Simulation summary

- Rb$_{2}$LiLaH$_{6}$ (space group Fm-3m): r²SCAN average volume per atom 18.3 A^3/atom
- BS (space group P-62c): r2SCAN+D4 calculated E$_{g}$^dir 2.65 eV
- MgInSi$_{2}$Te$_{6}$ (space group R3): r2SCAN+rVV10 modulus of rigidity 10 GPa, elastic modulus (E) 27 GPa
- Zr$_{6}$CuAu$_{2}$(11-20) slab (space group P-62m): r²SCAN surface energy γ 1.59 J/m2
- LaNi$_{2}$In$_{2}$(100) slab (space group C2/m), no spin: GGA-PBEsol surface energy γ 1.07 J/m2
- Sr$_{16}$AuZr$_{7}$O$_{30}$(O$_{2}$) (space group P1): r2SCAN0 formation energy per atom -3.16 eV/atom
- TiNiPd2 (space group P4/mmm), neutral Ni vacancy, Ni-rich: r²SCAN defect formation enthalpy ΔH$_{f}$ 1.65 eV
- CaPbSb$_{2}$O$_{7}$ (space group Imma): r²SCAN modulus of rigidity 90 GPa, elastic modulus (E) 226 GPa
- CaTh$_{2}$N$_{3}$F (space group R-3m), gap: HSE06: the Bethe-Salpeter equation (on r2SCAN's bands, from HSE06's gap) energy of the lowest optically active exciton (with E$_{g}$ from HSE06) 2.81 eV
- NiPbBi$_{2}$ (space group Pnma): GGA-PBEsol modulus of rigidity 17 GPa, elastic modulus (E) 45 GPa
- pyrochlore WO$_{3}$: r²SCAN modulus of rigidity 111 GPa, elastic modulus (E) 262 GPa
- MnPt (space group P4/mmm): r²SCAN net magnetization 0.00 μB per atom
- Ga$_{6}$Al$_{10}$B (space group R3m): r²SCAN crystal density 4.30 g cm⁻³, energy above the convex hull of competing phases 127 meV atom⁻¹, E$_{coh}$ 3.36 eV/atom, DOS at E$_{F}$ 0.33 per eV per atom
- Sr8CrSn7O24 (space group P-1), (011) surface: r²SCAN (remark: may be polar) surface energy γ 1.38 J/m2
- V$_{4}$Mo$_{2}$C$_{5}$ (space group C2/m): r²SCAN formation energy per atom -0.43 eV/atom
- YZrNi2 (space group Amm2), (110) surface, no spin: GGA-PBEsol surface energy γ 1.48 J/m2
- Pr$_{4}$PdO$_{7}$ (space group C2/m): HSE (remark: 4f levels left out) calculated E$_{gap}$ 2.27 eV
- NaGaTe2 (space group I4/mcm): r2SCAN+rVV10 crystal density 5.10 g cm⁻³, energy above the convex hull of competing phases -3 meV atom⁻¹, E$_{coh}$ 3.00 eV/atom
- HgAl$_{2}$S$_{4}$ (space group Pc): r2SCAN+rVV10 net magnetization 0.00 μB per atom
- Sc$_{12}$Zr$_{3}$N$_{16}$ (space group Im-3m): r²SCAN formation energy per atom -2.06 eV/atom
- Ni$_{11}$Ir$_{24}$Sb(100) slab (space group Pmmm): r²SCAN surface energy γ 2.42 J/m2
- RbTa$_{2}$SbO$_{8}$ (space group P2/c): G0W0 from r2SCAN calculated G0W0 band gap 5.03 eV
- AgAuSe (space group C2/m): HSE calculated E$_{gap}$ 0.79 eV
- Ca$_{3}$Sn$_{2}$O$_{7}$ (space group Cmc2$_{1}$): r2SCAN+rVV10 formation energy per atom -2.68 eV/atom